We ran PET-OMat-S (machine-learned potential) on tetragonal barium nickel tin telluride BaNiSnTe4 (space group I-4) (remark: without LO-TO splitting) and found that its ω_max(Γ) is 200 1/cm.